Relaxed structures from a DFT study of the reaction Cl* + H* → HCl(g) (recombinative desorption) at neighbouring atoms of two dimers in one row (Si-Cl and Si-H) on otherwise H-covered Si0.25Ge0.75(001)-2×1

They can include metastable forms and reference structures, such as a clean host or a free molecule. Learned potentials proposed many of the starting structures, and made any amorphous part.

A slab (ClGe84H47Si28), relaxed in r2SCAN+rVV10 with the first 64 atoms held:
160
Lattice="15.8444 0 0 0 15.8444 0 0 0 25" pbc="T T F"
H 1.981 0.81 6
H 5.942 0.81 6
H 9.903 0.81 6
H 13.864 0.81 6
H 1.981 3.152 6
H 5.942 3.152 6
H 9.903 3.152 6
H 13.864 3.152 6
H 1.981 4.771 6
H 5.942 4.809 6.032
H 9.903 4.771 6
H 13.864 4.771 6
H 1.981 7.113 6
H 5.942 7.075 6.032
H 9.903 7.113 6
H 13.864 7.113 6
H 1.981 8.732 6
H 5.942 8.732 6
H 9.903 8.732 6
H 13.864 8.77 6.032
H 13.864 11.036 6.032
H 1.981 11.074 6
H 5.942 11.074 6
H 9.903 11.074 6
H 1.981 12.731 6.032
H 5.942 12.731 6.032
H 9.903 12.693 6
H 13.864 12.693 6
H 1.981 14.997 6.032
H 5.942 14.997 6.032
H 9.903 15.035 6
H 13.864 15.035 6
Ge 1.981 1.981 7
Ge 5.942 1.981 7
Ge 9.903 1.981 7
Ge 13.864 1.981 7
Ge 1.981 5.942 7
Si 5.942 5.942 7
Ge 9.903 5.942 7
Ge 13.864 5.942 7
Ge 1.981 9.903 7
Ge 5.942 9.903 7
Ge 9.903 9.903 7
Si 13.864 9.903 7
Si 1.981 13.864 7
Si 5.942 13.864 7
Ge 9.903 13.864 7
Ge 13.864 13.864 7
Ge 0 1.981 8.401
Ge 3.961 1.981 8.401
Si 7.922 1.981 8.401
Ge 11.883 1.981 8.401
Ge 0 5.942 8.401
Si 3.961 5.942 8.401
Ge 7.922 5.942 8.401
Ge 11.883 5.942 8.401
Ge 0 9.903 8.401
Ge 3.961 9.903 8.401
Ge 7.922 9.903 8.401
Si 11.883 9.903 8.401
Ge 0 13.864 8.401
Ge 3.961 13.864 8.401
Si 7.922 13.864 8.401
Ge 11.883 13.864 8.401
Si 7.889 0 9.72
Si 11.915 11.858 9.743
Ge 3.959 0 9.816
Ge 11.939 0 9.826
Si 15.814 0.003 9.791
Ge 7.885 3.935 9.788
Ge 3.995 3.991 9.781
Ge 11.918 3.963 9.819
Ge 15.805 3.96 9.811
Ge 0.004 7.923 9.822
Ge 3.965 7.894 9.793
Ge 7.896 7.922 9.814
Ge 11.923 7.948 9.786
Ge 3.95 11.88 9.819
Ge 7.899 11.909 9.788
Si 15.84 11.88 9.773
Ge 1.985 3.974 11.119
Ge 9.89 3.963 11.131
Si 1.993 7.951 11.126
Ge 9.917 7.957 11.141
Si 1.936 11.857 11.095
Ge 9.945 11.882 11.103
Si 1.936 15.83 11.076
Ge 9.856 15.812 11.082
Si 13.907 0.027 11.249
Ge 13.87 11.888 11.19
Ge 5.976 15.84 11.243
Ge 13.866 3.93 11.326
Ge 5.938 3.959 11.295
Ge 5.932 7.914 11.284
Ge 13.874 7.919 11.288
Ge 5.936 11.894 11.281
Ge 1.98 1.94 12.435
Si 1.983 9.911 12.407
Ge 1.985 13.852 12.407
Si 9.877 13.856 12.434
Ge 9.879 1.956 12.466
Ge 1.975 5.987 12.469
Ge 9.924 5.957 12.5
Si 9.916 9.924 12.458
Si 13.866 1.928 12.694
Ge 5.913 1.964 12.742
Ge 5.948 9.903 12.724
Ge 13.873 9.93 12.707
Ge 5.958 13.875 12.748
Ge 13.864 13.89 12.652
Ge 5.953 5.944 12.758
Ge 13.907 5.94 12.771
Si 3.833 13.879 13.944
Ge 11.744 13.875 13.93
Ge 11.798 1.948 13.975
Ge 0.078 1.975 13.976
Si 3.814 1.951 13.971
Ge 3.846 5.942 14.04
Si 0.146 5.974 14.011
Ge 0.153 9.876 13.961
Ge 3.815 9.914 13.96
Ge 8.069 9.932 13.992
Ge 11.758 9.919 13.985
Ge 0.107 13.856 13.98
Si 8.078 13.852 13.958
Ge 8.02 1.942 14.051
Ge 11.802 5.943 14.061
Ge 8.049 5.957 14.068
Ge 3.211 3.903 15.233
Ge 0.717 3.983 15.223
Si 0.729 7.91 15.215
Si 8.685 7.961 15.234
Ge 0.756 11.872 15.242
Ge 3.242 11.933 15.212
Si 8.664 11.929 15.2
Ge 11.107 11.912 15.233
Ge 3.235 15.829 15.207
Si 8.664 15.777 15.209
Ge 11.11 15.824 15.244
Ge 8.688 3.938 15.315
Ge 11.184 3.924 15.279
Ge 3.173 7.944 15.274
Ge 11.133 7.947 15.287
Ge 0.74 15.841 15.252
H 0.172 7.952 16.599
H 3.813 11.924 16.638
H 8.115 11.938 16.587
H 8.136 15.721 16.604
H 3.795 15.81 16.638
H 3.738 3.871 16.676
H 11.734 3.878 16.715
H 0.177 3.966 16.662
H 3.708 8.008 16.712
H 11.638 7.999 16.737
H 0.212 11.852 16.68
H 11.66 11.944 16.667
H 0.217 15.832 16.699
H 11.657 15.791 16.68
H 8.172 3.942 16.763
Cl 7.927 8.022 17.172
